Calculated properties

O(2×1)/Mo(110) (θ = 0.50 ML, threefold hollow), reaction WF6 → WF5* + F* (dissociative adsorption), 1.12 nm² cell
functional: transition-state theory on RPBE//r2SCAN+rVV10
remark: r2SCAN+rVV10 missed its lab check on barriers; a structure isn't fully relaxed
log10(rate/s⁻¹) per free site from the gas at 1 Torr, 100 °C: -14.1
log10(rate/s⁻¹) per free site from the gas at 1 Torr, 200 °C: -11.0
log10(rate/s⁻¹) per free site from the gas at 1 Torr, 300 °C: -8.9
log10(rate/s⁻¹) per free site from the gas at 1 Torr, 400 °C: -7.5

magnesium aluminum oxide spinel (Fd$\bar{3}$m), B$_{O}$ center
functional: r2SCAN meta-GGA
remark: the spin is unsure; this charge state isn't settled
B local moment for q = +2 (PAW sphere): 0.38 μB
B local moment for q = 0 (PAW sphere): 1.05 μB
B local moment for q = -1 (PAW sphere): 0.68 μB
B local moment for q = -2 (PAW sphere): 0.35 μB